{"formula": "MoSiN4", "sg": "R3m, #160", "case": "temperature: 300, grain: 20, mass of: Si, mass: 88.9", "xc": "Boltzmann equation in the hybrid HSE06, with Si's mass set to 88.9", "mean lattice thermal conductivity in grains of 20 nm at 300 K by the Boltzmann equation in HSE06, with one element's mass changed [W/(m K)]": 15.58}